The Sr_Hf–Y_Hf complex in HfZrO4 (Pc) (modeled as an ordered alloy) was studied in r²SCAN (remark: the host may rearrange around Sr_Hf–Y_Hf(+1); the host may rearrange around Sr_Hf(+1)), where its pair binding energy for Sr_Hf (q = +1) + Y_Hf (q = 0) ⇌ (Sr_Hf-Y_Hf) (q = +1) (positive if bound) equals 0.37 eV.
Within r²SCAN, the (110) surface plane of Pd3In7 (Im-3m) (terminated by half a layer of In over Pd) is found to have a γ_surf of 0.91 J m-2.
Within r²SCAN+rVV10, a randomly mixed alloy of Cd0.636Pb0.364Te (F-43m) (remark: The cell didn't keep the structure that is given, since the atoms of one kind of site moved 0.83 Å together, its atoms lie 0.57 Å (rms) from their sites and it was strained by 42%, so its values are those of a distorted form; The semilocal gap was 0.15 eV narrower at other k-points than at the end members' valleys, so the gap is too wide by about that) is found to have a heat of mixing of -39.3 meV per atom, an interaction parameter Ω of -0.340 eV per shared site, a calculated density of 7.64 g/cm3 and an excess volume over the linear Vegard interpolation between end members of -3.7 %.
Within r²SCAN+U, the (100) surface plane of monoclinic WO2 (terminated by O over W) is found to have a shift of the outer O atoms toward the vacuum, relative to the slab midplane of 0.19 Å.
Within r²SCAN+rVV10 with HSE06 band edges, an O_Te center in B8 MgTe (at the chemical potential limit most favorable to the defect) is found to have a defect formation energy E^f for a mid-gap Fermi level of 2.17 eV.
NiMnSe4 (P2/m) was studied in r²SCAN+rVV10, where its calculated E_g (monolayer) equals 0.00 eV.
Within r²SCAN, the (111) surface of Gd4Hf3O12 (P-1) (ending in O over O and O) is found to have a m_loc of the uppermost Gd sites of 6.85 Bohr magnetons.
The (010) surface plane of La2MnGaO6 (P2_1/c) (terminated by 2 O over La) was studied in r²SCAN+U, where its depth of empty surface states below the conduction band minimum equals 0.13 eV and its direction-averaged surface stress (tensile positive) equals 2.5 N/m.
The (010) surface plane of wollastonite (CaSiO3) (P-1) (terminated by Si over CaO, from the bulk band edges) was studied in r²SCAN, where its electron affinity equals 0.32 eV.
The (001) surface plane of Ni2MnGa (I4/mmm) (terminated by half a layer of MnGa over 2 Ni) was studied in r²SCAN, where its γ_surf equals 2.18 J m-2.
An O_As center in MgBeSn2As4 (I-4) was studied in r²SCAN+rVV10 with HSE06 band edges, where its (+1/0) thermodynamic transition level above the valence band edge equals 0.21 eV, its donor ionization energy (+1/0) equals 1.06 eV, its acceptor ionization energy (0/−1) equals 0.46 eV and its (0/−1) thermodynamic transition level below the conduction band edge equals 0.81 eV.
Within r²SCAN+rVV10 with HSE06 band edges, a V_P center in In4As3P (Pmm2) (at the chemical potential limit most favorable to the defect) is found to have a formation energy in the +3 charge state with the Fermi level at the valence band maximum of 1.77 eV, a formation energy in the +2 charge state with the Fermi level at the valence band maximum of 1.95 eV, a formation energy in the +1 charge state with the Fermi level at the valence band maximum of 1.73 eV, a formation energy in the 0 charge state with the Fermi level at the valence band maximum of 2.30 eV, a formation energy in the -1 charge state with the Fermi level at the valence band maximum of 2.63 eV and a formation energy in the -2 charge state with the Fermi level at the valence band maximum of 3.96 eV.
Within r²SCAN+rVV10, the (100) surface plane of Cu(BF4)2 (C2/m) (terminated by F over B, F and 2 F) is found to have a direction-averaged surface stress (tensile positive) of 0.2 N/m.
Within r²SCAN, the (101) surface plane of chalcopyrite ZnGeAs2 (terminated by half a layer of As over Zn, As and Ge, from the bulk band edges) is found to have an ionisation energy of 4.68 eV.
Within r²SCAN with HSE06 band edges, a H_i center in CaCuSb (P6_3/mmc) (at the chemical potential limit most favorable to the defect) is found to have a defect formation energy E^f for a mid-gap Fermi level of 0.56 eV.
A Zn_Al center in 2H-AlN was studied in HSE (remark: shallow levels aren't counted), where its highest thermodynamically stable charge state equals 1 e and its q_min (most negative stable charge) equals -1 e.
Within r²SCAN+rVV10, NbTe2 (P63/mmc) is found to have a monolayer electron affinity of 5.10 eV, a monolayer total magnetic moment of 1 μB per formula unit, a layer thickness between outermost atomic planes of 3.66 Å, a layer strain upon isolation from the bulk of 0.0 %, a bulk interlayer spacing of 7.04 Å and a minimum interatomic separation between neighbouring layers of 4.01 Å.
The (110) surface plane of AgSiF5 (C2/c) (terminated by F over F, from the bulk band edges) was studied in HSE, where its ionisation energy equals 9.87 eV.
MgTi5O10 (P2_1/m) was studied in r²SCAN, where its average volume per atom equals 11.5 Å^3/atom.
A La_Ca center in Ca4SiN4 (P2_1/c) (at (0.05, 0.08, 0.38) on a 4e lattice site) was studied in HSE, where its (+1/0) thermodynamic transition level above the valence band edge equals 2.43 eV and its donor ionization energy (+1/0) equals 0.03 eV.
Within r²SCAN, the (100) surface of Y5Rh2O12 (C2/m) (ending in 2 Y over 2 O) is found to have a γ_surf of 1.56 J m-2.
The (103) surface plane of Sc2CoAl4Ge2 (I4/mmm) (terminated by Sc over Al) was studied in r²SCAN, where its direction-averaged surface stress (tensile positive) equals 0.4 N/m.
The (110) surface plane of Hf2CuGe4 (Cmcm) (terminated by Hf over Ge, Ge and Cu) was studied in r²SCAN, where its γ_surf equals 1.74 J m-2.
Within r²SCAN+U, a randomly mixed alloy of SrMo0.25Ge0.75O3 (Pm-3m) is found to have an average volume per atom of 11.5 Å^3/atom.